Calculated properties

When La3BeCN2 (space group P4/mmm) is calculated with r2SCAN, the atomic volume is 17.9 Å³/atom. When YFe11Si (space group Imm2, orthorhombic) is calculated with r2SCAN, the elongation of the equilibrium crystal habit is 1.01, the equilibrium crystal shape (ECS) flatness is 1.02, the weighted surface energy of the Wulff shape is 2.09 J/m2, the formation energy E_f of 5 nm NPs is 0.133 eV per atom and the sphericity of the equilibrium crystal shape is 0.97. We ran r2SCAN on Sr3Nb6F20 (space group P-3m1) and found that its modulus of elasticity in shear is 13 GPa and its elastic modulus (E) is 34 GPa. When a nitrogen-on-sulfur substitution (NS) in magnesium sulphide (space group P63/mmc, hexagonal) is calculated with the study of a defect (r²SCAN, against HSE06's band edges, with one trapped carrier's self-interaction removed), the defect formation energy E_f (EF at midgap, most favorable chemical potentials) is 0.85 eV. When Ba7Ca(O2)8 (space group I-42m) is calculated with r2SCAN, the heat of formation is -2.07 eV per atom. When Co2NiPt3 (space group Cmmm) is calculated with r2SCAN, the heat of formation is -0.14 eV per atom. We ran r²SCAN+rVV10 on Pr2Os3 (space group Immm, orthorhombic) and found that its calculated density is 12.98 g cm⁻³, its energy above the convex hull of competing phases is 5 meV/atom and its density of states at the Fermi energy is 0.61 per eV per atom. When Hf2Zr4SiBr12 (space group P-1, triclinic) is calculated with HSE06, the calculated minimum direct band gap is 0.48 eV. We ran r2SCAN on Lu12BeZr10O38(SO4) (space group Cm, monoclinic) and found that its heat of formation is -3.50 eV per atom. When silicon carbide (space group P-3m1, trigonal) is calculated with r2SCAN, the heat of formation is -0.20 eV per atom. In the lab, SiC (phase not stated) shows a formation enthalpy of -65.3 kJ/mol (298 K). When HgTa2O6 (space group Pbcn, orthorhombic) is calculated with r2SCAN, the atomic volume is 13.0 Å³/atom. We ran r²SCAN+rVV10 on ZnGa4As4Te (space group P-3m1, trigonal) and found that its total magnetic moment per atom is 0.00 Bohr magnetons per atom. When ThUPt2 (space group Pmmn, orthorhombic) is calculated with r2SCAN, the bulk elastic modulus is 122 GPa. We ran HSE06 on PbHg10TcTe4S8 (space group P1, triclinic) and found that its calculated energy band gap is 0.57 eV. We ran r²SCAN+rVV10 on lead pyrotantalate (space group C2/c, monoclinic) and found that its modulus of elasticity in shear is 52 GPa and its elastic modulus (E) is 132 GPa. When Zr2Ir6B (space group Fm-3m, cubic) is calculated with r2SCAN, the atomic volume is 14.6 Å³/atom. We ran r²SCAN+rVV10 on the MoCd7As15Se(100) surface (space group P1, triclinic) and found that its E_surf is 0.50 J/m2. We ran r²SCAN+rVV10 on CsPdGa2 (space group R-3m, rhombohedral) and found that its calculated density is 5.73 g cm⁻³, its energy above the convex hull of competing phases is 77 meV/atom, its cohesive energy (E_coh) is 3.18 eV per atom and its density of states at the Fermi energy is 0.32 per eV per atom. When BeMoN2 (space group R3m, rhombohedral) is calculated with r2SCAN, the heat of formation is -0.91 eV per atom. When GaAl3O6 (space group R3) is calculated with a search for surface states (r²SCAN) (remark: may differ on a face or cut of like energy), the calculated part of the energy gap Eg taken up by surface states is 2.54 eV, the calculated energy by which filled surface states extend into the bandgap is 1.39 eV and the calculated in-gap extent of unoccupied surface states below the bulk CBM is 1.15 eV. We ran r²SCAN+rVV10 on Y2CuSi (space group R3m, rhombohedral) and found that its total magnetic moment per atom is 0.02 Bohr magnetons per atom. When Gd3MgHO5 (space group Cmc21, orthorhombic) is calculated with r2SCAN, the heat of formation is -3.08 eV per atom. We ran r2SCAN on Mo6N7 (space group Fm-3m) and found that its heat of formation is -0.45 eV per atom. When ThCo4Pb (space group I-4m2, tetragonal) is calculated with r2SCAN, the calculated density is 11.36 g cm⁻³, the energy above the convex hull of competing phases is 240 meV/atom, the cohesive energy (E_coh) is 4.53 eV per atom and the density of states at the Fermi energy is 0.33 per eV per atom.